Simulation summary

With PBEsol, harmonic, we obtain for CuTi3O3 [Pm-3m] a lowest Γ-point optical phonon frequency (PBEsol, negative if imaginary) of -90 cm⁻¹, a highest Γ-point phonon frequency without LO-TO splitting (PBEsol) of 459 cm⁻¹, a minimum phonon wavenumber over wave vectors that double the unit cell (DFT-PBEsol, negative when imaginary) of -86 cm⁻¹, a most negative imaginary-mode wavenumber calculated with the PBEsol functional (0 if none) of -90 cm⁻¹ and a PBEsol highest phonon frequency ω_max of 483 cm⁻¹. Calculations on NaCaYF6 [P3] with PBEsol, harmonic yield a lowest Γ-point optical phonon frequency (PBEsol, negative if imaginary) of 76 cm⁻¹, a highest Γ-point phonon frequency without LO-TO splitting (PBEsol) of 424 cm⁻¹, a minimum phonon wavenumber over wave vectors that double the unit cell (DFT-PBEsol, negative when imaginary) of 77 cm⁻¹, a most negative imaginary-mode wavenumber calculated with the PBEsol functional (0 if none) of 0 cm⁻¹, a PBEsol highest phonon frequency ω_max of 465 cm⁻¹ and an average phonon frequency (PBEsol) of 254 cm⁻¹. Calculations on half-Heusler TiIrSb [F-43m] (element: Sb) with PBEsol, harmonic yield a lowest Γ-point optical phonon frequency (PBEsol, negative if imaginary) of 194 cm⁻¹, a highest Γ-point phonon frequency without LO-TO splitting (PBEsol) of 228 cm⁻¹, a minimum phonon wavenumber over wave vectors that double the unit cell (DFT-PBEsol, negative when imaginary) of 87 cm⁻¹, a most negative imaginary-mode wavenumber calculated with the PBEsol functional (0 if none) of 0 cm⁻¹, a PBEsol highest phonon frequency ω_max of 285 cm⁻¹ and an average phonon frequency (PBEsol) of 181 cm⁻¹. Calculations on NaBi [P4/mmm] with PBEsol, harmonic yield a lowest Γ-point optical phonon frequency (PBEsol, negative if imaginary) of 104 cm⁻¹, a highest Γ-point phonon frequency without LO-TO splitting (PBEsol) of 162 cm⁻¹, a minimum phonon wavenumber over wave vectors that double the unit cell (DFT-PBEsol, negative when imaginary) of 32 cm⁻¹, a most negative imaginary-mode wavenumber calculated with the PBEsol functional (0 if none) of 0 cm⁻¹, a PBEsol highest phonon frequency ω_max of 171 cm⁻¹ and an average phonon frequency (PBEsol) of 94 cm⁻¹.